DFT results

compound, space group, system, method, remark, result
Ir4Co8NiPt, C2, -, PBEsol+DMFT, -, largest long-lived d-shell local moment in the paramagnetic state 1.029 μB; instantaneous d-shell moment (maximum over sites) 1.712 μB; quasiparticle mass enhancement factor m*/m_b 2.075
TiIrSi, P31m, -, PBEsol+DMFT, -, largest long-lived d-shell local moment in the paramagnetic state 0.153 μB; instantaneous d-shell moment (maximum over sites) 1.592 μB
HfNbTi₂O₈, Pmm2, "neutral V_O (site 5 of 8), supercell size: 24 atoms", PBEsol+DMFT, -, largest long-lived d-shell local moment in the paramagnetic state 0.538 μB; instantaneous d-shell moment (maximum over sites) 1.541 μB
Mo3VTe8, P-6m2, "Sb substituting for Te (site 3 of 4), 1 in 24", PBEsol+DMFT, -, largest long-lived d-shell local moment in the paramagnetic state 0.765 μB; instantaneous d-shell moment (maximum over sites) 2.002 μB
K2PdS2, Immm, -, PBEsol+DMFT, -, largest long-lived d-shell local moment in the paramagnetic state 0.000 μB; instantaneous d-shell moment (maximum over sites) 0.788 μB
Mg3Sc4Se8, C2/m, "Mn substituting for Mg (site 1 of 2), 1 in 6", PBEsol+DMFT, -, largest long-lived d-shell local moment in the paramagnetic state 4.368 μB; instantaneous d-shell moment (maximum over sites) 4.422 μB
Ni₃Cu, Imm2, -, PBEsol+DMFT, -, largest long-lived d-shell local moment in the paramagnetic state 0.312 μB; instantaneous d-shell moment (maximum over sites) 1.024 μB; quasiparticle mass enhancement factor m*/m_b 2.267
Co3Ni4Al7, P4mm, "Fe substituting for Al (site 1 of 7), 14.3% Fe", PBEsol+DMFT, -, largest long-lived d-shell local moment in the paramagnetic state 2.549 μB; instantaneous d-shell moment (maximum over sites) 2.748 μB
ferrous pyrophosphate (Fe₂P₂O₇), -, "film with its surfaces parallel to the (010) planes, ≈12-Å-thick layer", PBEsol+DMFT, -, largest long-lived d-shell local moment in the paramagnetic state 3.869 μB; instantaneous d-shell moment (maximum over sites) 3.886 μB
LaRhNP, P4/nmm, -, PBEsol+DMFT, -, largest long-lived d-shell local moment in the paramagnetic state 0.067 μB; instantaneous d-shell moment (maximum over sites) 1.187 μB; quasiparticle mass enhancement factor m*/m_b 1.061
Hf₂CuGa, Fm3̄m, "Co_Cu, with 25% cobalt", PBEsol+DMFT, "doubtful: the cells may differ in a second way, such as a distortion that only some of them made, so their differences needn't come from the stated change", largest long-lived d-shell local moment in the paramagnetic state 0.305 μB; instantaneous d-shell moment (maximum over sites) 1.462 μB
HNiOCl, P63mc, "(11-20) surface, 6.6 Å film", PBEsol+DMFT, -, largest long-lived d-shell local moment in the paramagnetic state 1.886 μB; instantaneous d-shell moment (maximum over sites) 1.917 μB
gamma′-trinickel aluminide, Pm3̄m, "Re_Ni, 1-in-24 replacement", PBEsol+DMFT, -, largest long-lived d-shell local moment in the paramagnetic state 0.158 μB; instantaneous d-shell moment (maximum over sites) 1.015 μB
V2W6CN7, P3m1, -, PBEsol+DMFT, -, largest long-lived d-shell local moment in the paramagnetic state 0.170 μB; instantaneous d-shell moment (maximum over sites) 1.728 μB
YFe6Si6, P6/mmm, "Ge substituting for Si (site 2 of 3), 1 in 18", PBEsol+DMFT, -, largest long-lived d-shell local moment in the paramagnetic state 1.004 μB; instantaneous d-shell moment (maximum over sites) 1.935 μB
titanium diselenide (TiSe₂), R3̄m, -, PBEsol+DMFT, -, largest long-lived d-shell local moment in the paramagnetic state 0.056 μB; instantaneous d-shell moment (maximum over sites) 1.466 μB; quasiparticle mass enhancement factor m*/m_b 1.099